Computed values

r2SCAN gives an O atom (bonded to 3 In and 1 Ga; 2.72 Å from the defect) at an O vacancy holding one H (charge -1; as H on metal; the missing O was bonded to 1 In, 1 Ga and 1 Zn; nearest metals Ga at 1.8 Å, Zn at 2.1 Å, In at 2.3 Å, Zn at 2.9 Å and Zn at 3.2 Å) in amorphous InGaZnO4 of low density (5.24 g/cm³) (remark: such values missed their lab check; a learned potential made the glass; it may ionize in a larger cell; metals trap two of the electrons, and in HSE06 such forms are almost never as stable as charge +1) a ¹⁷O quadrupole coupling C_Q (eQV_zz/h) of 3.73 MHz and a quadrupole asymmetry parameter η of 0.77.